Simulation summary

According to r²SCAN, Nb2Ru3IrCo2 (#25) (at 15 GPa) has a longest distance from Ir to its first shell of neighbours of 2.723 Å and a change in volume of -4.630 %. According to r²SCAN, IrF4 (iridium(IV) fluoride) (#43) (at 7.5 GPa) has a longest distance from Ir to its first shell of neighbours of 1.983 Å and a change in volume of -11.33 %. According to r²SCAN, NiIr5 (#65) (-1% biaxial strain in the (001) plane) has a longest distance from Ir to its first shell of neighbours of 2.706 Å and a strain normal to the (001) plane of 0.971 %. At the r²SCAN level, IrSi (P21/c) (+1.2% biaxial strain in the (001) plane) shows a longest distance from Ir to its first shell of neighbours of 2.739 Å and a strain normal to the (001) plane of -1.337 %.